DD-PBE0 on HSE06 geometries gives a N–N defect pair (N(O)–N(O)) in hexagonal La2O3 (space group P-3m1, #164) (charge +1, spin 1/2, on the O site with 6 La at a mean 2.73 Å and the O site with 4 La at a mean 2.39 Å, about Cs symmetry, nucleus: N with 1 N at 1.36 Å and 6 La at 2.65 to 2.94 Å, part of the defect and with the most spin) (remark: this charge is never the stable one) an a_iso(¹⁴N) of 13.4 MHz, a dipolar hyperfine coupling T of ¹⁴N (A∥ = A_iso + 2T) of 22.1 MHz, a quadrupolar coupling constant C_Q for nitrogen-14 of -3.21 MHz and a local spin population from Voronoi analysis of 0.465 electrons. rev-vdW-DF2 predicts that the saddle point for F migration into the Si-terminated (011) surface of PtSi (axes b < a < c, 1.3 F atoms/nm², between its most stable site on the surface and that up to 2.37 Å deep) (remark: the saddle leads to a state with a displaced host atom) has a maximum atomic displacement d_max in the host of 1.72 Å and an E_strain(host) of 2.46 eV. LAK on r²SCAN geometries predicts that a Zn atom (neighbours O at 1.94, 1.97 and 2.20 Å; H at 1.61 Å; nearest metal Zn at 2.76 Å; 1.61 Å from the defect) at interstitial H (charge -1; as H on metal; nearest metals Zn at 1.6 Å, In at 1.9 Å, Zn at 2.7 Å, Zn at 3.0 Å and Zn at 3.1 Å) in amorphous In-Zn-O with In:Zn = 1:3 (remark: such values missed their lab check; a learned potential made the glass; usually not the lowest form at this charge) has a C_Q(⁶⁷Zn) of 28.3 MHz and a η (EFG) of 0.29. harmonic transition-state theory on optB88-vdW//rev-vdW-DF2 gives the reaction RuCp2* → Ru(cyclo[CCHCHCHCH])(Cp)* + H* on Al-terminated RuAl(100) precovered with 16.1 H per nm² (surface cell area 1.61 nm²) (remark: the same calculation in rev-vdW-DF2 missed its lab check on clean surfaces' barriers; the barrier may be too high, as the path starts above the reactants' lowest state; the barrier may be too low, as DFT didn't follow the whole path; may be too fast, as any rise to the separated fragments isn't counted) a log10 of the forward rate coefficient in s⁻¹ at 200 °C of 3.8, a log10 of the forward rate coefficient in s⁻¹ at 300 °C of 5.3 and a log10 of the forward rate coefficient in s⁻¹ at 400 °C of 6.4. B2GP-PLYP-D3(BJ)//ωB97X-D3(BJ) gives dissociative attachment of an electron to the isolated 1:1 pyridine adduct of Ru(CO)4 to give the Ru(CO)4⁻ anion and free pyridine (py: pyridine) (remark: not checked against measurements) a thermochemical threshold at 0 K of -0.79 eV. HISS gives Sb at the Y position in bixbyite Y2O3 (on Y bonded to 6 O at 2.28 Å on average, magnetization 0 μB per cell at charge +2 and 1 μB per cell at charge +1) (remark: one charge is never the lowest (negative U); such values missed their lab check) a vertical emission energy for radiative capture of an electron by the defect in charge state +2 of 0.62 eV and a Franck-Condon photoionization energy for electron release from charge +1 of 3.98 eV. r²SCAN on HSE06 geometries gives a Zn–Si defect pair (Zn(Al)–Si(Al)) in 2H-AlN (q = +1, S = 1/2, approximately C1 symmetry) a N↑ − N↓ summed over all Al atoms of 0.00 electrons, a N↑ − N↓ summed over all N atoms of 0.94 electrons, a N↑ − N↓ summed over all Si atoms of 0.00 electrons and a N↑ − N↓ summed over all Zn atoms of 0.06 electrons. DFT-PBEsol gives intermetallic Al3Sc (space group Pm-3m, #221) (L1₂ structure, shear on (111) along [-1-12], all other stresses relaxed) (remark: past the first instability in r2SCAN) a shear force per unit deformed area at 21% shear strain of 10.5 GPa, a shear force per unit deformed area at 24.5% shear strain of 11.2 GPa, a shear force per unit deformed area at 28% shear strain of 11.7 GPa, a shear force per unit deformed area at 31.5% shear strain of 11.9 GPa and a shear force per unit deformed area at 35% shear strain of 11.6 GPa. B3LYP-D4/C-PCM gives the aqueous cleavage of the Mo-O bond of MoO2(OH)-OMoO2OH (a cluster model of MoO3) by acid hydrolysis with H3O⁺ (2 further explicit waters, etchant at 1 mol/L, hydrolysis) (remark: this method missed its lab check; the metal has fewer neighbors than in many solids, so may react far more easily than its film; the metal may hold too few waters; ωB97M-V's barriers on metals are below measured ones; forms with a further bridge, which can be much lower, were left out) a Gibbs free energy rise ΔG (25 °C, between the two barrier-defining points of ωB97M-V) of 70.5 kJ mol⁻¹. DFT (r2SCAN) predicts that Sb at the Hf position in hafnium zirconium oxide HfZrO4 (space group Pc, #7) (total spin moment of 1 μB in the -4 charge state and 0 μB in the -5 charge state) (remark: one charge is never the lowest (negative U); the same atoms are lower as another defect; an unsure charge correction) has a total mass-weighted distortion ΔQ (-4/-5) of 5.08 amu^½ Å and a ΔR_max between charge states -4 and -5 of 0.50 Å. PBE0-D3(BJ)/SMD//B3LYP-D4 gives NH2O⁻-induced Si–Si bond breaking in water at a SiF-Si vertex of the H-passivated Si10 cage mimicking Si(111) (3 additional explicit water molecules, 1 M etchant, associative mechanism) (remark: this method missed its lab check) a Gibbs free energy of association of the separated reactants into the reactant complex at 25 °C of 25.0 kJ mol⁻¹, a relative Gibbs energy of TS1 (Si-O formation, 25 °C, separated reactants taken as zero) of 34.4 kJ mol⁻¹, a relative Gibbs energy of intermediate 1 (adduct, 25 °C, separated reactants = 0) of -11.6 kJ mol⁻¹, a Gibbs energy of the second transition state relative to the separated reactants (Si-O forms and Si-Si breaks, 25 °C) of 45.9 kJ/mol, a ΔG(IM2) relative to isolated reactants (bond cleaved, new group on central atom, T = 25 °C) of 34.4 kJ mol⁻¹ and a ΔG(separated reactants → H-transfer TS3) at 25 °C of 31.5 kJ mol⁻¹. ωB97M-V/SMD//B3LYP-D4 gives the first intermediate species in the splitting of the Hf–O linkage of Hf(OH)3–OHf(OH)3 (a molecular cluster model of HfO2) by H3PO4 attack in water (4 further explicit waters, etchant at 1 mol/L, a path on which the metal first binds the new group; at this point: with the bond whole and a new group other than water on the metal) a Wiberg index of the scissile Hf–O bond to the leaving group of 0.46, an intrinsic atomic orbital partial charge on the central hafnium atom of 1.73 e and a net atomic charge of the leaving O from IAO population analysis of -0.81 e. LAK on r²SCAN geometries predicts that an O atom (bonded to 1 In and 2 Ga; to 1 In and 3 Ga without the defect; 2.86 Å from the defect) at an O vacancy holding one H (charge +1; as H on metal; the missing O was bonded to 1 In, 1 Ga and 1 Zn; nearest metals Ga at 1.9 Å, In at 2.2 Å, Zn at 2.2 Å, Ga at 3.4 Å and Ga at 3.6 Å) in amorphous 1:4:1 indium-gallium-zinc oxide (remark: such values missed their lab check; a learned potential made the glass) has an electric quadrupole coupling constant C_Q of the O-17 nucleus of 3.15 MHz. rev-vdW-DF2 gives IrCl(CO)3 on the Al/Ir-terminated (110) surface of IrAl at an initial C2H5 coverage of 3.9 nm⁻² (surface cell area 1.02 nm²) a length of the longest C-O bond within the adsorbed species of 1.20 Å and an Ir-Cl bond length of the adsorbed species of 2.72 Å. RPBE//rev-vdW-DF2 gives Si2Cl6* splitting into 2 SiCl3* on Si-terminated CoSi2(111) precovered with 5.4 Co per nm² (surface cell area 1.12 nm²) (remark: the path may rise further; only an estimate, as no saddle converged; the reactant is unbound in this method, so this means little) an activation energy (E_a) relative to the adsorbed reactant state of 0.11 eV. hybrid DFT (HSE06) predicts that a Zr atom (bonded to 6 O at 2.08 to 2.22 Å and 1 H at 2.15 Å; bonded to the added H; 4.8 Å into the amorphous ZrO2 from the interface) at interstitial H (charge -1; 4.0 Å into the amorphous ZrO2 from the interface) in a stack of amorphous ZrO2 on an amorphous Al2O3 substrate (remark: one small model of the interface; includes a wider rearrangement of the stack) has a ground-state Zr partial charge from intrinsic atomic orbitals of 1.53 e.